* Ti2Co3Al (space group Cmmm), (100) face, 8.2-Å-thick slab: DFT (PBEsol) work function φ 4.61 eV
* Au8Ag (space group I4/mmm), (110) face, 6.1-Å-thick slab: PET-OMat-S (machine-learned potential) surface energy per unit area 0.82 J m-2
* IrRuCo2Ni4Al8 (space group Fmm2): DFT (PBEsol) mean nearest-neighbour (NN) distance of iridium for a coordination number of 8 2.530 angstrom
* Ni3CuO (space group Pm-3m), neutral Ni-on-Cu antisite (Ni_Cu), supercell size: 40 atoms: AM05 (remark: doubtful) total magnetic moment per cell 2.303 μ_B
* B3AlNAsP2 (space group Pm): DFT (r2SCAN) mean atomic volume 12.2 A^3/atom
* Ti6GaC (space group R-3), P replacing C (P_C), 1 out of 4: DFT (PBEsol) ΔE_sub 0.71 eV
* beta-molybdenum digermanide (space group I4/mmm), Mn replacing Mo (Mn_Mo), 1 out of 9: HSE12 density of states within about 0.4 eV of the Fermi energy 0.135 states/eV per atom, spin polarisation near the Fermi level -37.92 %, total magnetic moment per cell 3.08 μ_B, largest local magnetic moment (spin contribution) 3.948 μ_B
* ZrWO4 (space group I41/amd): GAM density of states within about 0.4 eV of the Fermi energy 0.729 states/eV per atom